Crystal, Space group, Case, Functional, Result
CaPdP, P63/mmc, -, rMS-RPBEl, density of electronic states g(E) within roughly 0.2 eV on either side of the Fermi level 0.557 states/eV per atom
orthorhombic Ag₄TiMg, "Cmmm, #65", +1.5% uniaxial strain parallel to [100], SCAN+rVV10, density of electronic states g(E) within roughly 0.2 eV on either side of the Fermi level 0.436 states/eV per atom
PtCuF4, Immm, "+3% uniaxial strain along [100], other dimensions held", HSE06, density of electronic states g(E) within roughly 0.2 eV on either side of the Fermi level 0.145 states/eV per atom; spin polarization near the Fermi level -60.86 %
rhombohedral BiCa₃O₆, "R3̄, #148", -, BLYP, density of electronic states g(E) within roughly 0.2 eV on either side of the Fermi level 1.343 states/eV per atom
tetragonal AlCuAg₂Te₄, "I4̄, #82", -, r2SCAN, density of electronic states g(E) within roughly 0.2 eV on either side of the Fermi level 0.688 states/eV per atom
cubic AlAuPtSc, "F4̄3m, #216", -, r2SCAN+D3(BJ)-ATM, density of electronic states g(E) within roughly 0.2 eV on either side of the Fermi level 0.431 states/eV per atom; mean Fermi velocity ⟨v_F⟩ 7.678 10⁵ m/s
rhombohedral SbBS, "R3̄m, #166", constrained to the SbBSe lattice, r2SCAN, density of electronic states g(E) within roughly 0.2 eV on either side of the Fermi level 0.131 states/eV per atom
monoclinic PtHf₂Ge, "P2₁/m, #11", biaxially strained by +1% in the (001) plane, r2SCAN, density of electronic states g(E) within roughly 0.2 eV on either side of the Fermi level 0.564 states/eV per atom; elastic strain energy 2.771 meV/atom; mean in-plane stress (negative in compression) 2.222 GPa
trigonal Sn₄CuAuPd₂, "P3̄m1, #164", -, PBEsol, density of electronic states g(E) within roughly 0.2 eV on either side of the Fermi level 0.353 states/eV per atom
monoclinic ReV₂S₃Se₃, "Cm, #8", -, PBEsol, density of electronic states g(E) within roughly 0.2 eV on either side of the Fermi level 0.312 states/eV per atom; spin polarization near the Fermi level -35.80 %; maximum site-projected spin moment 0.562 μB
hexagonal AlAuTi, "P6₃/mmc, #194", -, LDA, density of electronic states g(E) within roughly 0.2 eV on either side of the Fermi level 0.945 states/eV per atom
tetragonal Al₃NiPt₂, "P4̄m2, #115", at 12 gigapascals, LAK, density of electronic states g(E) within roughly 0.2 eV on either side of the Fermi level 0.449 states/eV per atom
hexagonal InZr₂N, "P6₃/mmc, #194", +6.75% [0001]/[11̄00] shear strain, HSE06, density of electronic states g(E) within roughly 0.2 eV on either side of the Fermi level 0.337 states/eV per atom; elastic strain energy 23.19 meV/atom; shear stress σ_s 6.149 GPa
rhombohedral CoV₃Hf₂, "R3̄m, #166", at 15 gigapascals, LDA, density of electronic states g(E) within roughly 0.2 eV on either side of the Fermi level 0.852 states/eV per atom
tetragonal Ru₃WNbV, "P4mm, #99", biaxially strained by +1.6% in the (001) plane, PBEsol, density of electronic states g(E) within roughly 0.2 eV on either side of the Fermi level 0.970 states/eV per atom; elastic strain energy 7.095 meV/atom; mean in-plane stress (negative in compression) 5.203 GPa
trigonal BiIn₂Au₂, "P3m1, #156", constrained to the Au₂In₂Sb lattice, LDA, density of electronic states g(E) within roughly 0.2 eV on either side of the Fermi level 0.406 states/eV per atom